| crystal | symmetry | system | theory | remark | result |
|---|---|---|---|---|---|
| Ni7Al3 | C2/m, no. 12 | (010) slab, t_film = 7.3 Å | r2SCAN | - | surface energy γ 2.41 J/m^2 |
| LiBaBi | P4/nmm, no. 129 | - | PET-OMAD-S (machine-learned potential) | - | mean atomic volume 31.6 Å³/atom |
| ThCd2 | P6/mmm, no. 191 | (10-11) slab, t_film = 15.9 Å | HSE06 | - | work function Φ 3.65 eV |
| In3Ga5P2As6 | P1 | Zn substituting for In (site 3 of 3), 1 in 6 | MS1 | doubtful: it includes the strain energy of another functional's geometry | substitutional energy 0.39 eV |
| alpha-Cu3V2O8 | - | carbon substituting for oxygen (C_O) (site 2 of 4), substituted fraction x = 1/16 | PBEsol | doubtful | substitutional energy 3.56 eV |
| CoAlGe | P4/nmm, no. 129 | (100) slab, t_film = 5.8 Å | r2SCAN | - | density of electronic states g(E) within roughly 0.2 eV on either side of the Fermi level 0.551 states/eV per atom; spin polarization near the Fermi level -32.24 %; maximum local spin moment 0.687 μ_B |
| Pt6AgSn | P4/mmm | - | r²SCAN+SOC | - | density of electronic states g(E) within roughly 0.4 eV on either side of the Fermi level 0.798 states/eV per atom |
| Ta5WC6 | C2/m, no. 12 | (100) slab, t_film = 14.1 Å | optPBE-vdW | doubtful: it includes the strain energy of another functional's geometry | surface energy γ 3.19 J/m^2 |